{"formula": "InScO₃", "sg": "R3̄", "xc": "HSE06", "electron complexity factor (HSE06)": 1, "HSE06 electron effective mass along the lightest direction [mₑ]": 0.40, "HSE06 conduction-band effective mass in the heavy-mass direction [mₑ]": 0.49, "minimum same-k energy spacing from the lowest conduction band to the next near the conduction band minimum in HSE06 [eV]": 2.05, "assured electron complexity factor (HSE06)": 1, "assured electron density-of-states effective mass (HSE06) [mₑ]": 0.45}